Simulation summary

Calculations on Ba$_{3}$SiO$_{5}$ in I4/mcm with QSGW yield an E$_{g}$^dir (QSGW) of 7.21 eV.